First-principles data

cubic double perovskite Ba₂ZnWO₆, T = 600 K / r2SCAN / lattice thermal conductivity 2.4 W/(m K) / isotopically pure lattice thermal conductivity 2.4 W/(m K) / lattice thermal conductivity in 100 nm grains 2.2 W/(m K) / lattice thermal diffusivity 0.83 mm²/s / isochoric heat capacity 2.91 MJ/(m³ K) / heat capacity weighted anharmonic linewidth percent of frequency 5.4
SrGa2Se4 (Cccm) / r2SCAN+rVV10 / mean linear thermal expansion (100 K) 10.7 ppm/K / mean linear thermal expansion (200 K) 13.0 ppm/K / mean linear thermal expansion (300 K) 13.6 ppm/K / mean linear thermal expansion (400 K) 13.8 ppm/K / mean linear thermal expansion (500 K) 13.9 ppm/K / mean linear thermal expansion (700 K) 14.0 ppm/K
AgMg₂GaS₄ (No. 121), T = 300 K / r2SCAN / frequency below which heat is carried (50%) 33 cm-1 / frequency below which heat is carried (90%) 144 cm-1
Zn₂Sn₂AsP₃ (No. 5) / r2SCAN (remark: signs depend on the cell's orientation) / ions' part of the Pockels coefficient (r12) 0.59 pm/V / ions' part of the Pockels coefficient (r61) 0.64 pm/V / ions' part of the Pockels coefficient (r32) -0.46 pm/V / ions' part of the Pockels coefficient (r43) -0.43 pm/V / ions' part of the Pockels coefficient (r41) -0.32 pm/V / ions' part of the Pockels coefficient (r52) -0.39 pm/V
Mg3CdO4 (Pmmm), holes / HSE06+SOC / Seebeck coefficient at 300 K (doping 1e+18 per cm³) 596 μV/K / Seebeck coefficient at 300 K (doping 1e+19 per cm³) 398 μV/K / Seebeck coefficient at 300 K (doping 1e+20 per cm³) 204 μV/K / Seebeck coefficient at 300 K (doping 1e+21 per cm³) 54 μV/K
Al(OH)2I·2H2O (C2/c) / r2SCAN+rVV10 / energy of formation -1.4 eV per atom
Mg₂SnSiAs₄ (No. 82) / r2SCAN+SOC / undoped Seebeck coefficient (a, 900 K) -356 μV/K / undoped Seebeck coefficient (c, 900 K) -206 μV/K
olivine-type Li₂ZnI₄ / r2SCAN+rVV10 (remark: without LO-TO splitting) / top optical phonon 274 cm⁻¹